intermetallic Sr2Ag3Zn [Fmmm], Mg_Zn center, 1 out of 6 / SOGGA (remark: doubtful: it includes the strain energy of another functional's geometry) / substitution energy: 0.2 eV
intermetallic TaNi3 [P63/mmc], Mo_Ta center, 1 out of 6 / PBEsol / substitution energy: 1.2 eV
intermetallic Hf3Fe2In3 [P31m], Cd_In center, 1 out of 9 / HSE06 / substitution energy: 0.5 eV
BiSb5S2Te7 [P1], Sn_Sb center (site 2 of 5), 1 out of 10 / SevenNet-0+D3(BJ) (machine-learned potential) / substitution energy: -0.4 eV
MgAl2O4 [I41/amd], Cr substituting for Mg, 1 in 4 / PBEsol / substitution energy: 4.3 eV
intermetallic V3Ir5 [Amm2], Pd_Ir center (site 2 of 3), 1 out of 20 / r2SCAN / substitution energy: 0.6 eV
Ge3SiC [C2/m], B_C center, 1 out of 6 / r2SCAN / substitution energy: -1.5 eV
AuCu [R-3m], Pt substituting for Au, 1 in 16 / r2SCAN / substitution energy: -0.4 eV
2H-WS2 [P63/mmc], Si substituting for S, 1 in 16 / BEEF-vdW / substitution energy: 3.7 eV
ordered Cd0.5Hg0.25Zn0.25S [Pm], In_Hg center, 1 out of 4 / r2SCAN / substitution energy: -0.3 eV
Ti2InN MAX phase, Nb_In center, 1 out of 8 / r2SCAN / substitution energy: 0.7 eV
intermetallic TaIr2Cu [I4/mmm], Ru_Ir center, 1 out of 16 / HSE06 / substitution energy: 1.0 eV
ordered Sc3In0.5Ga0.5 [P4/mmm], Si_Ga center, 1 out of 4 / r2SCAN / substitution energy: -0.1 eV
HgIn2Se2Te2 [C2], Zn substituting for In (site 1 of 2), 1 in 10 / r2SCAN / substitution energy: 0.9 eV
Heusler MnCo2Si [Fm-3m], Ir substituting for Mn, 1 in 8 / PBEsol / substitution energy: 1.7 eV
ordered Hg0.75Zn0.25S0.5Se0.5 [Pmm2], P_S center (next to 4 Hg), 1 out of 8 / r2SCAN-L (remark: doubtful: it includes the strain energy of another functional's geometry) / substitution energy: 1.4 eV
ZrSiS [P4/nmm], Zn_Si center, 1 out of 8 / r2SCAN (remark: doubtful) / substitution energy: 0.8 eV
Ca2RuIr3Si4 [P-4m2], Pd substituting for Ru, 1 in 4 / PBEsol / substitution energy: -0.4 eV
intermetallic Zr6PdIn [Pm-3], Pb_In center, 1 out of 4 / r2SCAN+SOC / substitution energy: 0.1 eV
intermetallic Ir3Co4Ag [P2/m], Fe_Co center (site 1 of 3), 1 out of 16 / r2SCAN / substitution energy: -0.4 eV
Fe3IrSi4 [R3], Al substituting for Si (next to 6 Fe, 1 Ir and 6 Si), 1 in 16 / optB86b-vdW (remark: doubtful: it includes the strain energy of another functional's geometry) / substitution energy: 0.3 eV
intermetallic Au7Cu2 [P-62m], Zn_Au center (12-fold site), 1 out of 21 / PBEsol / substitution energy: -0.6 eV
MAX-phase Nb2GaC, Li_Ga center, 1 out of 8 / PET-MAD-S 1.6 (machine-learned potential) / substitution energy: 1.4 eV
KZnP (potassium zinc phosphide) [P63/mmc], Te_P center, 1 out of 8 / PET-MAD-S 1.6+D3(BJ) (machine-learned potential) / substitution energy: 0.0 eV
MgCd2O3 (magnesium cadmium oxide) [Cmc21], Ag_Cd center, 1 out of 12 / HSE06 (remark: doubtful: it includes the strain energy of another functional's geometry) / substitution energy: 3.3 eV
HfTiGe (hafnium titanium germanide) [P31m], Zr_Hf center, 1 out of 9 / SevenNet-0 (machine-learned potential) / substitution energy: -0.1 eV
CrSeI [P21/m], S_Se center, 1 out of 8 / r2SCAN+rVV10 / substitution energy: -0.3 eV
Ni2AuSn4 [R-3m], Zn substituting for Ni, 1 in 8 / r2SCAN (remark: doubtful) / substitution energy: 1.0 eV
Hf4SbAs2P [P-6m2], Pb substituting for Sb, 1 in 4 / PET-OMat-S (machine-learned potential) / substitution energy: 1.2 eV
Zr4VCN4 [Cm], Hf substituting for Zr (site 4 of 4), 1 in 12 / HSE06 / substitution energy: 0.2 eV
ordered Sn0.5Ge0.5S0.25Te0.75 [R3m], Sb_Sn center (3-fold site), 1 out of 8 / HSE06 (remark: doubtful: it includes the strain energy of another functional's geometry) / substitution energy: 1.3 eV
Mo2CrS2Se4 [P3m1], Sb_Se center (site 2 of 4), 1 out of 16 / rVV10 (remark: doubtful) / substitution energy: 1.7 eV